First-principles data

SiH2F2 adsorbed on Si-terminated PtSi(011) (axes b < a < c) by rev-vdW-DF2 -> F-Si bond length within the adsorbate 1.60 Å, Si-H bond length within the adsorbate 1.48 Å